We ran BEEF-vdW on CdI2-type SiS2 in P-3m1 (+1% uniaxial strain along [11-20]) and found that its ΔE vs. the undeformed cell is 0.978 meV atom⁻¹ and its applied uniaxial stress (σ > 0 for tension) is 1.671 GPa.
When Ga2Al2BAs5 in R3m (+0.5% biaxial strain in the (10-10) plane) is calculated with PET-OMat-S+D3(BJ) (machine-learned potential), the ΔE vs. the undeformed cell is 0.503 meV atom⁻¹ and the mean in-plane stress σ_∥ (positive = tensile) is 0.778 GPa.
When AlY2ScN4 in R-3m, No. 166 is calculated with hybrid DFT (HSE06), the calculated band-gap energy is 1.3 eV.
When SnGaCuSe4 in I-4, No. 82 (fixed CuAlSnSe4 cell) is calculated with PET-OMat-S (machine-learned potential) (remark: without LO-TO splitting), the highest-frequency Γ mode without LO–TO splitting is 228 1/cm.
When Al5PSb4 in I-4, No. 82 ((001) in-plane biaxial strain of +1.2%) is calculated with DFT (r2SCAN), the average volume per atom is 28 Å³/atom.
When Tl2KRbBrCl3 in Pm, No. 6 is calculated with hybrid DFT (HSE06), the calculated band-gap energy is 4.5 eV.
We ran DFT-PBEsol on NaAlO2 in I-42d (on the lattice of NaGaO2) (remark: without LO-TO splitting) and found that its highest-frequency Γ mode without LO–TO splitting is 763 1/cm.
We ran TM on In5Al3Pd4 in P-43m, No. 215 and found that its ΔH_f is -0.4 eV atom⁻¹.
We ran optB88-vdW on Pt4S3Se2Te3 in P3m1 and found that its ΔH_f is 0.0 eV atom⁻¹.
When Be2Cd2S3Se in R3m, No. 160 (-0.5% uniaxial strain parallel to [1-100]) is calculated with hybrid DFT (HSE06), the calculated smallest direct gap is 2.622 eV.
When Sb2GaN2As in P3m1, No. 156 is calculated with HSEsol (remark: doubtful), the conduction-band effective mass is 0.49 m_0.
When Ga3Ni2Ru in P4/mmm, No. 123 is calculated with MACE-MPA-0 (machine-learned potential), the second-order elastic constant C44 is 70.64 GPa, the Hill-averaged Poisson ratio is 0.343, the polycrystalline longitudinal elastic wave velocity v_l is 5.152 km s⁻¹, the speed of sound (shear waves, polycrystal) is 2.520 km s⁻¹ and the θ_D from elastic constants is 358.7 K.